Calculated properties

Compound, Symmetry, Case, experimental value, Theory, Result
Sc3Ru3BP2, "P-62m, #189", -, -, r²SCAN, bulk modulus 186 GPa
Ti2Cr2C3, "R-3m, #166", -, -, GGA-PBEsol, density 5.71 g/cm³; energy above competing phases 75 meV/atom; states at Fermi level 0.67 per eV per atom
cubic ZrAl3, -, -, "ZrAl3 (tetragonal, I4/mmm): Young's modulus = 196 GPa", r²SCAN, shear modulus 73 GPa; Young's modulus 180 GPa
Sc5Sb4Te, "Immm, #71", "neutral point defect V(Te), Te-rich", -, r²SCAN+rVV10, defect formation energy 4.05 eV
ZnTe, F-43m, -, "band gap = 2.2 eV (cubic, 298 K)", G0W0 from r²SCAN, calculated band gap by G0W0 2.65 eV
SrLa8Sc7O24, P-1, -, -, HSE, volume 13.7 Å³/atom
TiV2Mo, "Immm, #71", (010)-oriented surface, -, r²SCAN+rVV10, work function 4.66 eV
NaAg4F5, "I4/mmm, #139", -, -, HSE, calculated least direct gap 2.41 eV
Mn4SbAs3, "P-6m2, #187", -, -, r²SCAN+rVV10, energy of the cheapest swap of two unlike atoms -0.14 eV
ZrTi2S, Cmcm, (010) surface, -, r²SCAN, surface energy 1.80 J/m2
MnZr(BO3)2, "R-3, #148", -, -, r²SCAN+U, density 4.20 g/cm³; energy above competing phases 9 meV/atom
BaSiN2, "Cmce, #64", -, -, DD-RSH-CAM with spin-orbit coupling, calculated excess of the least direct gap over the band gap by DD-RSH-CAM 0.16 eV
TlNbOI4, C2, -, -, optB86b-vdW, density 6.09 g/cm³; energy above competing phases -8 meV/atom
K3OCl, "Pnma, #62", (101)-oriented surface, -, r²SCAN+rVV10, surface energy 0.33 J/m2
Li4Sn3Se8, "R-3m, #166", -, -, r²SCAN, calculated least direct gap 0.73 eV
LaZrSbO6, "P312, #149", -, -, HSE, calculated band gap 5.06 eV
ZrTaC2, "R-3m, #166", -, -, r²SCAN+rVV10, bulk modulus 288 GPa
Cu2ZnGeTe4, "I-42m, #121", (211)-oriented surface, -, r²SCAN+rVV10, surface energy 0.54 J/m2
Fe6Ga2B, Fm-3m, (311) surface, -, r²SCAN, surface energy 1.80 J/m2
LaAsO3, P21/m, (11-1) surface, -, the study of adsorption in HSE06+D4 (starting from r²SCAN's structures), adsorption energy of OH by HSE06+D4 1.71 eV
HoBiS3, R3c, -, -, r²SCAN+rVV10, bulk modulus 69 GPa
KGe3AsP2, "Pmc2_1, #26", -, -, r²SCAN+rVV10, net moment 0.00 μB/atom
PtZn15Sn16Sb32, "P-4, #81", -, -, HSEsol, calculated band gap 0.00 eV
ZnIn2O4, "P4_122, #91", -, -, r²SCAN, bulk modulus 164 GPa
MnInO3, P63cm, -, -, r²SCAN, density 6.29 g/cm³; energy above competing phases -9 meV/atom; cohesive energy 4.80 eV/atom
YWN3, "C2/c, #15", "neutral point defect V(N), N-rich", -, r²SCAN, defect formation energy 3.29 eV
CuMg2GaS4, "I-42m, #121", -, -, HSE, calculated least direct gap 3.00 eV; calculated band gap with spin-orbit coupling 2.99 eV
Th5BSb4, "I4/m, #87", -, -, r²SCAN+rVV10, density 9.15 g/cm³; energy above competing phases 95 meV/atom; cohesive energy 5.79 eV/atom; states at Fermi level 0.59 per eV per atom
In3Te2Se2, P-3m1, -, -, r²SCAN+rVV10, calculated band gap 0.94 eV
In5Se, "C2/m, #12", (20-1)-oriented surface, -, r²SCAN, surface energy 0.31 J/m2
Mn4Al3B2, "Cmmm, #65", -, -, r²SCAN, shear modulus 96 GPa; Young's modulus 221 GPa
HgCdO2, C2/m, -, -, HSE06+D3, energy of formation -0.70 eV/atom